{"compound": "VCrO5", "space_group": "C2", "method": "r2SCAN+U", "maximum local magnetic moment [μB]": 0.80, "saturation magnetization [T]": 0.13, "E(lowest non-FM order) − E(FM) [meV per magnetic atom]": 1}
{"compound": "Ta3TiMg2O12", "space_group": "Cmm2", "method": "r2SCAN meta-GGA", "remark": "the magnetic order is undecided", "maximum local magnetic moment [μB]": 0.11, "saturation magnetization [T]": 0.03, "spin polarization ratio at the Fermi energy (absolute value) [%]": 33, "E(lowest non-FM order) − E(FM) [meV per magnetic atom]": 1}
{"compound": "C15 CaNi2", "space_group": "Fd-3m", "method": "r2SCAN meta-GGA", "maximum local magnetic moment [μB]": 0.25, "saturation magnetization [T]": 0.10, "spin polarization ratio at the Fermi energy (absolute value) [%]": 16, "E(lowest non-FM order) − E(FM) [meV per magnetic atom]": 3}
{"compound": "Pa3U", "space_group": "Pm-3m", "method": "DFT (PBE)", "maximum local magnetic moment [μB]": 1.53, "saturation magnetization [T]": 0.00, "spin polarization ratio at the Fermi energy (absolute value) [%]": 0.0, "E(lowest non-FM order) − E(FM) [meV per magnetic atom]": -34}
{"compound": "NiCa", "space_group": "Pm-3m", "method": "r2SCAN meta-GGA", "maximum local magnetic moment [μB]": 0.52, "saturation magnetization [T]": 0.06, "spin polarization ratio at the Fermi energy (absolute value) [%]": 44, "E(lowest non-FM order) − E(FM) [meV per magnetic atom]": 3.8}
{"compound": "Cu4EuAs2", "space_group": "R-3m", "method": "r2SCAN meta-GGA", "maximum local magnetic moment [μB]": 6.74, "saturation magnetization [T]": 0.71, "spin polarization ratio at the Fermi energy (absolute value) [%]": 41, "E(lowest non-FM order) − E(FM) [meV per magnetic atom]": 5}
{"compound": "BiRuNb", "space_group": "P4mm", "method": "r2SCAN+rVV10", "remark": "the magnetic order is undecided", "maximum local magnetic moment [μB]": 0.26, "saturation magnetization [T]": 0.02, "spin polarization ratio at the Fermi energy (absolute value) [%]": 29, "E(lowest non-FM order) − E(FM) [meV per magnetic atom]": 1}
{"compound": "Al6HoGd", "space_group": "P-6m2", "method": "r2SCAN meta-GGA", "remark": "4f moments left out", "maximum local magnetic moment [μB]": 7.15, "saturation magnetization [T]": 0.00, "spin polarization ratio at the Fermi energy (absolute value) [%]": 0.0, "E(lowest non-FM order) − E(FM) [meV per magnetic atom]": -16}